beta-Si3N4, interstitial B, chemical potentials referenced to the elemental phases by HSE06 (remark: a lower state may be missing; an unsure finite-size correction; not checked against measurements) => formation energy E_f of the defect with charge -5 for a Fermi level at the top of the valence band 28.73 eV